r2SCAN run on Cs3AgMgSe2I2 (space group I-4m2) finished: magnetic moment = 0.0 μ_B/atom
PBEsol run on Sr2C3 (space group I-43d) finished: magnetic moment = 0.0 μ_B/atom
LDA run on Ω-U2Mo finished: magnetic moment = 0.0 μ_B/atom
r2SCAN+U run on LiNi2O4 (space group P4332) finished: magnetic moment = 0.0 μ_B/atom
r2SCAN run on Ag2Pd3O9 (space group Cmmm) (remark: the magnetic order is undecided) finished: magnetic moment = 0.0 μ_B/atom
r2SCAN run on TaMo2 (space group P-3m1) finished: magnetic moment = 0.0 μ_B/atom
r2SCAN run on ErSi (erbium monosilicide) (space group Pnma) (remark: 4f moments left out) finished: magnetic moment = 0.0 μ_B/atom
r2SCAN run on CaNd3Te4 (space group Pm-3m) (remark: 4f moments left out) finished: magnetic moment = 0.0 μ_B/atom
rev-vdW-DF2 run on Rb6PtGe2O2S6 (space group P-1) finished: magnetic moment = 0.0 μ_B/atom
r2SCAN+D4 run on Bi2GeSe4 (space group Cm) finished: magnetic moment = 0.0 μ_B/atom
r2SCAN+rVV10 run on tetragonal sodium thiophosphate finished: magnetic moment = 0.0 μ_B/atom
r2SCAN+U run on La2NiTiO6 (space group P21/m) finished: magnetic moment = 0.0 μ_B/atom
r2SCAN+U run on FeTeO3 (space group Pnma) finished: magnetic moment = 0.0 μ_B/atom
HSE06+D3 run on ZnInGaSnP4 (space group I-4) finished: magnetic moment = 0.0 μ_B/atom
r2SCAN run on AlHF2 (space group C2/c) finished: magnetic moment = 0.0 μ_B/atom
r2SCAN run on Mg4SiAs (space group Cmmm) finished: magnetic moment = 0.0 μ_B/atom